First-principles data

COS (R3m, no. 160) by r2SCAN and r2SCAN+rVV10 → maximum Pockels coefficient r_max 2.05 pm/V, maximum n³r 8.64 pm/V, largest n³r divided by the dielectric constant along the field 3.80 pm/V
CdZnTe2 (Cm, no. 8) by r2SCAN+rVV10 and r2SCAN → electron Fröhlich parameter αe 0.271, polaron binding energy for electrons 6.1 meV, polaronic electron mass 0.11 mₑ, dimensionless Fröhlich hole–phonon coupling constant 0.538, binding energy E_pol of a hole polaron 12 meV, mean polar LO phonon energy 23 meV